Simulation summary

Crystal & System & Functional & Remark & Result \\
\hline
(Gd,Ce):HfO$_2$, tetragonal P42/nmc, 6.25% Gd plus 3.12% Ce cation-site substitution with compensating vacancies on 1.56% of O sites & fully relaxed, single Hf$_{29}$Gd$_2$CeO$_{63}$ SQS & HSE06 on r²SCAN+rVV10 geometries & not checked against measurements; 4f levels left out & theoretical band gap (counting any defect levels) 3.94 eV \\
TiO$_2$ in the rutile structure with Sr on 1 of the Ti sites and 1 O site left vacant in 16 formula units & lowest-energy configuration found, relaxed to zero stress, space group Cm & HSE06 on r²SCAN+rVV10 geometries & not checked against measurements; the rutile cell is partly reconstructed; the rutile cell can't hold a distortion that may lower it & theoretical band gap 3.60 eV \\
Mg-substituted polar orthorhombic HfO$_2$ with Mg on 3.12% of cation sites and 1.56% of the O sites vacant to compensate it & (111) film, -3% epitaxial strain, one Hf$_{31}$MgO$_{63}$ SQS supercell & HSE06 on r²SCAN+rVV10 geometries & not checked against measurements & theoretical band gap (counting any defect levels) 5.42 eV \\
rutile-phase TiO$_2$ & (110) film strained 50% of the way to the lattice of RuO2, space group Cmm2 & HSE06 on r²SCAN+rVV10 geometries & not checked against measurements & theoretical band gap 3.44 eV \\
Al-substituted polar orthorhombic Hf$_{0.5}$Zr$_{0.5}$O$_2$ with Al on 6.25% of cation sites and 1.56% of the O sites vacant to compensate it & (111) film under 0% biaxial strain, one quasirandom Hf$_{15}$Zr$_{15}$Al$_2$O$_{63}$ supercell, lowest of the unconstrained polarization-reversal paths found, 32 f.u. reversed & HSE06 on r²SCAN+rVV10 geometries & the saddle is unconfirmed & theoretical band gap (at the transition state) 5.29 eV \\
cubic zinc-blende GaN with 8.33% of the cations substituted by Ca and 8.33% by Hf & fully relaxed, single Ga$_{40}$Ca$_4$Hf$_4$N$_{48}$ SQS & HSE06 on r²SCAN+rVV10 geometries & this method missed its lab check & theoretical band gap (counting any defect levels) 2.63 eV \\
Dy-doped monoclinic HfO$_2$ (P21/c) with Dy on 6.25% of cation sites and charge-compensating vacancies on 1.56% of O sites & fully relaxed, single Hf$_{30}$Dy$_2$O$_{63}$ SQS & HSE06 hybrid DFT & not checked against measurements; 4f levels left out & theoretical band gap (counting any defect levels) 5.45 eV \\
wurtzite Zn$_{0.67}$Mg$_{0.33}$O containing 8.33 at.% beryllium relative to total cations & fully relaxed, single Zn$_{28}$Mg$_{16}$Be$_4$O$_{48}$ SQS & HSE06 on r²SCAN+rVV10 geometries & this method missed its lab check & theoretical band gap (counting any defect levels) 3.53 eV \\
t-Hf$_{0.5}$Zr$_{0.5}$O$_2$:Ca (P42/nmc) with 3.12% Ca on the cation sublattice and 1.56% charge-compensating V_O on the O sublattice & in-plane lattice fixed to the polar phase's (111) plane at +2% biaxial strain, most stable orientation of this phase, one Zr$_{16}$Hf$_{15}$CaO$_{63}$ special quasirandom structure & GGA-PBEsol & not checked against measurements; the tetragonal cell is distorted, and is tetragonal only on average & theoretical band gap (counting any defect levels) 3.98 eV \\
AlN in the NaCl (B1) structure containing 4.17% calcium and 4.17% hafnium on the metal sites & fully relaxed, single Al$_{44}$Ca$_2$Hf$_2$N$_{48}$ SQS & DFT-LDA & the same calculation in HSE06 missed its lab check & theoretical band gap (counting any defect levels) 2.76 eV \\
(11-20)-oriented 180° domain wall in GaP with the wurtzite structure & polarity boundary, armchair orientation & HSE06 on r²SCAN+rVV10 geometries & not checked against measurements; small changes of the gap are unreliable & theoretical band gap (of a single domain, on the supercell's k-mesh) 2.13 eV; theoretical band gap (with the walls, on the supercell's k-mesh) 2.14 eV; valence band edge relative to a single domain's -0.03 eV; conduction band edge relative to a single domain's -0.02 eV \\
perovskite-phase SrHfO$_3$ with Ga occupying 1 of the Hf sites and F occupying 1 of the O sites in 8 formula units & most favorable arrangement found, P1 symmetry, no external stress & DD-PBE0 on r²SCAN+rVV10 geometries & not checked against measurements & theoretical band gap 6.40 eV \\
wurtzite GaN containing 25 at.% antimony relative to total cations & fully relaxed, single Ga$_{36}$Sb$_{12}$N$_{48}$ SQS & DFT-LDA & the same calculation in HSE06 missed its lab check & theoretical band gap (counting any defect levels) 0.60 eV \\
monoclinic (P21/c) HfO2 with Y on 12.5% of the cation sites and compensating vacancies on 3.12% of the O sites & stress-free, one quasi-random Hf28Y4O62 cell & HSE06 hybrid DFT & not checked against measurements & theoretical band gap (counting any defect levels) 5.31 eV \\
antipolar Pbca-ZrO$_2$ with 6.25% of the host cations replaced by cobalt and 3.12% of the oxygen sites left vacant to compensate & fully relaxed, single Zr$_{30}$Co$_2$O$_{62}$ SQS & GGA-PBEsol & not checked against measurements & theoretical band gap (counting any defect levels) 0.79 eV \\
anatase TiO2 with 2 In for Ti and 2 Cl for O in 8 formula units & lowest arrangement found, stress-free, space group Cm & HSE06 on r²SCAN+rVV10 geometries & not checked against measurements; the anatase cell is probably only metastable & theoretical band gap 4.47 eV \\